PbAt2, sheet, two layers, parallel, At over Pb | HISS+SOC | ionization potential 5.63 eV
germanium monophosphide, 2D slab, bilayer, 180° twist, P on top of Ge | HLE17 | ionization potential 6.61 eV